DFT results

crystal	case	theory	remark	result
thermal ALD of Ru on Ru(0001) from RuCp2, then HCOOH	doses: 10 Pa for 2 s then 100 Pa for 10 s, with 5 s purges	a mean-field microkinetic model on rev-vdW-DF2 (worse than guessing on published processes)	this model missed its lab check; the model has no sink for the precursor's carbon, so any that stays limits growth; no growth of Ru, with solid C favoured; that may be false, as this functional puts deposition too far uphill	net Ru growth per cycle (200 °C) 0.00 atoms/nm²; net Ru growth per cycle (300 °C) 0.00 atoms/nm²
thermal ALD of RuSi on Ru/Si-terminated CsCl-type RuSi(110) from Ru(EtCp)2, then SiH3Cl	doses: 10 Pa for 2 s then 100 Pa for 10 s, with 5 s purges	a mean-field microkinetic model on optB88-vdW//rev-vdW-DF2 (worse than guessing on published processes)	this model missed its lab check; growth from the precursor alone may be false; the model has no sink for the precursor's carbon, so any that stays limits growth; saturation is unsure, as dense layers rebuild the surface; no growth of RuSi, with solid C favoured; that may be false, as this functional puts deposition too far uphill	net Ru growth per cycle (100 °C) 0.00 atoms/nm²; net Si growth per cycle (100 °C) 0.00 atoms/nm²; net Ru growth per cycle (200 °C) 0.00 atoms/nm²; net Si growth per cycle (200 °C) 0.00 atoms/nm²